[HLE16] Y2VAsO8 in I-4m2: average electron effective mass = 3.00 m₀
[r2SCAN] Sc2SnSe2S2 in Cm: average electron effective mass = 0.43 m₀
[AM05] Ga3Al3P4As2 in Pmm2 (remark: doubtful): average electron effective mass = 0.35 m₀
[PBEsol] Pb5SSe2Te2 in R-3m (remark: doubtful): average electron effective mass = 0.12 m₀